{"formula": "MnCr3V3O7(OH)7", "sg": "P1, triclinic", "xc": "r²SCAN+U+rVV10", "ΔHf [eV atom⁻¹]": -1.91}
{"formula": "Ta9Os5Rh2Ir4", "sg": "I-4", "xc": "DFT-PBE", "net magnetization [μB per atom]": 0.00}
{"formula": "BiInS3", "sg": "Pnma, orthorhombic", "xc": "DFT (r2SCAN)", "crystal density [g/cm^3]": 5.69, "formation energy with respect to competing phases [meV/atom]": -6, "cohesive energy per atom [eV atom⁻¹]": 3.31}
{"formula": "Mn3Cu3GeAs2", "sg": "P4/nmm, tetragonal", "xc": "DFT (r2SCAN)", "net magnetization [μB per atom]": 0.00}